First-principles data

* gas-phase reaction SiH3Et → SiH2 + C2H6: transition-state theory on CCSD(T)//PBE0-D3(BJ) (remark: not checked against measurements) log10 of the high-pressure rate constant in s⁻¹ (200 °C) -18.3, log10 of the high-pressure rate constant in s⁻¹ (300 °C) -12.7, log10 of the high-pressure rate constant in s⁻¹ (400 °C) -8.7
* adsorbed MoOI4 on Mo(321): optB88-vdW//rev-vdW-DF2 (remark: the same calculation in rev-vdW-DF2 missed its lab check; some starts fell apart, so it may be short-lived) adsorption energy (negative if bound) -8.22 eV, formation energy (against Mo(s), HI(g), H2O(g) and H2(g)) -9.56 eV
* monoclinic HfO2, Ru replacing Hf, ground-state configuration in each charge state: HSE06 (remark: the supercell may bias an open shell's anisotropy; not checked against measurements) change in formation energy at a hydrostatic volume change of -1.5% (charge -1, Fermi level at the valence band top) 9 meV, change in formation energy at a hydrostatic volume change of +1.5% (charge -1, Fermi level at the valence band top) 14 meV, change in formation energy at -2% biaxial strain in the (001) plane (charge -1, Fermi level at the valence band top) -36 meV, change in formation energy at +2% biaxial strain in the (001) plane (charge -1, Fermi level at the valence band top) 39 meV, change in formation energy at -1% strain under uniaxial stress along [100] (charge -1, Fermi level at the valence band top) 45 meV, change in formation energy at +1% strain under uniaxial stress along [100] (charge -1, Fermi level at the valence band top) -42 meV
* amorphous SiO2 with 4.1 OH per 100 Å² of surface, aniline adsorbed, 1.45 nm² supercell, gas pressure 10 Pa: transition-state theory on ωB97M-V//r2SCAN+rVV10 (remark: not checked against measurements; one patch of a glass that a learned potential made; the slab has a lower form) log10 of the equilibrium fractional coverage by the intact molecule, ignoring reactions (250 °C) -2.7
* Y-doped wurtzite AlN with Y on 8.33% of cation sites, (0001) growth plane, -1% biaxial strain, disorder represented by a single quasi-random Al44Y4N48 supercell: r2SCAN+rVV10 (remark: not checked against measurements) lattice constant a 3.135 Å, lattice constant c 5.055 Å
* Si substituting for Co at the coincidence interface of B20 CoSi(001) with N-terminated TiN(111), substituting on the most open Co site, one antisite atom per 1.15 nm², matched at 6:15 surface cells, rotated by 0°, TiN strained by 1.5% and -2.4%: r²SCAN (remark: not checked against measurements; an idealized interface, with no sites tried inside the TiN; may not be fully relaxed; the host has moments that may be an artifact; the interface was relaxed in a higher electronic state) segregation energy from a substitutional site in bulk CoSi (negative if bound) -2.83 eV
* gaseous In(OSiH3), name: (siloxo)indium: CCSD(T)//ωB97X-D3(BJ) (remark: not checked against measurements) vertical ionization energy 9.88 eV, adiabatic ionization energy 9.38 eV, vertical electron affinity 0.22 eV, adiabatic electron affinity 0.33 eV, anion vertical detachment energy 0.48 eV
* orthorhombic TiSi2 in Fddd, no. 70, (110) cleavage, C54-type structure, setting with b < a < c, cleavage between layers 0.72 Å apart, Si termination on both faces: RPBE on rescaled r2SCAN geometries (remark: not checked against measurements; may be of another magnetic state) relaxed work of separation (both faces together, in the 1×1 cell) 3.36 J/m², rigid work of separation (both faces together, unrelaxed) 4.31 J/m², peak traction (in rigid separation, estimated at r2SCAN's peak opening) 28.1 GPa
* outward diffusion of O at the Si-terminated MnP-type RhSi(011) surface, axes b < a < c, 1.3 O atoms/nm², from its most stable site 2.15 to 4.3 Å deep to that up to 2.15 Å deep: rev-vdW-DF2 (remark: not checked against measurements; a whole plane shifted sideways, so it may depend on the slab's size) overall barrier (without zero-point energy) 0.16 eV, zero-point correction to the barrier -0.02 eV, rate prefactor (300 °C) 5e+12 s⁻¹
* model 2 of the a-SiO2/a-InGaZnO4 interface with a nearby O vacancy and added Cl, 6.6 Å from interface 1 on the amorphous InGaZnO4 side: HISS (remark: one site in one model; not checked against measurements) binding energy (positive if bound) relative to a free Cl atom (charge +1 before and after) 4.55 eV, binding energy (positive if bound) relative to a free Cl atom (Fermi level at the CBM of amorphous InGaZnO4) 3.46 eV
* Fd-3m Si_(1−x)Tl_x with x = 1.56% (7.7×10²⁰ substitutional Tl atoms per cm³), periodic neutral impurities, r2SCAN lattice of the undoped host, spin-orbit coupling neglected: r²SCAN (remark: not checked against measurements; the mass is rough, as the band is strongly mixed) band velocity relative to the undoped band's (corrected for the array's band folding, at the Fermi surface) 0.96
* F_O defect in amorphous InGaZnO4, original site bonds O–Ga 1.81 Å, O–Zn 2.00 Å, O–In 2.10 Å, EF = E_CBM, chemical potentials from ½F2 and ½O2: DD-PBE0 (remark: a learned potential made the glass; not checked against measurements; one site in one model; includes a lasting rearrangement of the glass) formation energy (charge -1) 0.38 eV
* 4H-SiC in P63mc, Co on Si's site, 4H polytype, hexagonal (h) Si site, charge -2, 3 unpaired electrons: PBEsol (remark: from a small supercell, whose images affect the defect strongly) distance from Co to C (the 3 nearest C) 1.97 Å, stretching force constant between Co and C (the 3 nearest C) 7.4 eV/Å², distance from Co to C (the 4th nearest C) 1.98 Å, stretching force constant between Co and C (the 4th nearest C) 7.3 eV/Å²
* aqueous reaction HF + H6O9Si3 (SMILES O[Si]1(O)O[Si](O)(O)O[Si](O)(O)O1) → Si(OH)3(OSi(OH)2(OSiF(OH)2)), in pure water, 1 M undissociated molecules, continuum solvation only: ωB97M-V/SMD//B3LYP-D4 (remark: checked against only a few measurements; the continuum hydrates HF too weakly) Gibbs energy of reaction at 25 °C -16.0 kJ/mol, electronic energy of reaction -52.6 kJ/mol
* zinc-blende BAs, O interstitial, charge state q = 0: r²SCAN (remark: rough, as an atom is too loosely held to be harmonic) stretching force constant between O and B (the nearest B) 27.7 eV/Å², stretching force constant between O and As (the nearest As) 25.5 eV/Å², stretching force constant between O and As (the 2nd nearest As) 4.3 eV/Å², stretching force constant between O and B (the 2nd to 3rd nearest B) 2.5 eV/Å²
* amorphous As2Se3, reaction As-As + H2O → As-OH + H-As of one molecule with one As-As bond, at one 2.52 Å bond picked for a low transition state, with the attacked As bonded to 2 Se and 1 As, and the leaving As to 2 Se and 1 As at angles of 86° and 96° to the bond, with the molecule beside it, before it reacts: r2SCAN+rVV10 (remark: a learned potential made the glass) distance from the attacked As to the leaving As 2.56 Å, distance from the attacked As to the molecule's O 2.13 Å, distance from the molecule's O to the transferred H 0.99 Å, distance from the leaving As to the transferred H 3.19 Å
* 4-atom Cu nucleus on an Ag(111) substrate, unreacted with the surface: r2SCAN+rVV10 (remark: this method missed its lab check) energy of the heaped or upright form less the flat-lying form 0.46 eV
* nitrogen replacing one host atom in the outermost plane of the ruthenium (0001) surface, N does not stay on-site when relaxed: RPBE on rescaled rev-vdW-DF2 geometries (remark: the same calculation in rev-vdW-DF2 missed its lab check on pure metals; metastable, as the impurity lies lower away from the site) substitution energy (N taken from gaseous NH3 minus 3/2 H2, Ru returned to solid Ru) 1.87 eV, segregation energy (from the like site 4.2 Å deep, negative if this site is favored) -2.46 eV
* beta-Si3N4, Si monovacancy, charge 0, spin 1, about Cs symmetry, nucleus: Si with 4 N at 1.70 to 1.74 Å, 1.7 Å from the atom with the most spin, mean of 2 alike: DD-PBE0 on HSE06 geometries (remark: the isotropic part lacks core polarization) isotropic ²⁹Si hyperfine coupling a 16.0 MHz, axial ²⁹Si hyperfine coupling b (A∥ = a + 2b) -0.44 MHz
* polar orthorhombic (Pca21) Hf0.5Zr0.5O2 with Ho on 6.25% of the cation sites and compensating vacancies on 1.56% of the O sites, stress-free, one quasi-random Hf15Zr15Ho2O63 cell: LDA (remark: not checked against measurements) mean optical permittivity 5.25
* gas-phase reaction GeI4 + HF → GeFI3 + HI: r2SCAN-D4//PBE0-D3(BJ) (remark: not checked against measurements; the barrier from the reactants' complex may be much higher) activation enthalpy at 298 K (one step, from separated reactants) 105.8 kJ/mol
* SiO2 on Si(001) under 1.5% biaxial tension, O atom (bonded to 2 Si at 1.61 to 1.62 Å with an angle of 157°; 4.6 Å into the amorphous SiO2 from the interface) in a stack: r2SCAN ΔSCF on HSE06 geometries (remark: atoms' shifts narrowly missed their lab check; one small model of the interface) core-level O 1s binding-energy shift (relative to the mean line inside the amorphous SiO2) 0.12 eV
* gas-phase reaction CH2ICHO → CH2CO + HI: transition-state theory on CCSD(T)//ωB97M-V with Lindemann falloff (remark: the same calculation in ωB97M-V missed its lab check on main-group rates) log10 of the rate constant in s⁻¹ (300 °C, in 100 Pa of N2) -6.2
* an O vacancy near the interface of monoclinic HfO2(001) on amorphous SiO2, 2.2 Å into the amorphous SiO2 from interface 1, total charge 0, reaction: among the atoms of Si-Si + a free H atom, a step that breaks Si-Si and Si-O and forms Si-H: RPBE + transition-state theory with a kT/h prefactor (remark: one path at one site in one model; a more direct path may be much lower; not checked against measurements) log10 of the zero-point-corrected reverse rate per second (at 125 °C) -0.1, log10 of the zero-point-corrected reverse rate per second (at 400 °C) 5.4